Computed values

Crystal & Space group & Case & Method & Remark & Specific surface energy [J/m²] \\
\hline
In3Ga2P4As & Imm2 & (010) surface, 6.1 Å film & DFT (PBEsol) & - & 0.76 \\
WMoSi4 & C2/m & (100) surface, 15.7 Å film & PET-OMAD-S (machine-learned potential) & - & 2.44 \\
TiSnO4 & I-4m2 & (100) surface, 5.8 Å film & PET-MAD-S 1.6 (machine-learned potential) & - & 0.90 \\
TiNi2Al & Fm-3m & (110) surface, 4.2 Å film & DFT (PBE) & - & 1.83 \\
orthorhombic ordered W$_{0.5}$Mo$_{0.5}$O$_2$(100) & Cmmm, orthorhombic & slab thickness = 10.5 Å & PW91 & doubtful: it includes the strain energy of another functional's geometry & 1.83 \\
orthorhombic CaCl2 & Pnnm & (001) surface, 10.3 Å film & DFT (PBEsol) & - & 0.43 \\
CoNiCu & I4mm & (110) surface, 8.8 Å film & DFT (r2SCAN) & doubtful: it includes the strain energy of another functional's geometry & 2.19 \\
hexagonal ordered Hf$_{0.5}$Zr$_{0.5}$C(11$\bar{2}$0) & P$\bar{6}$m2, hexagonal & slab thickness = 10.0 Å & DFT (r2SCAN) & - & 3.48 \\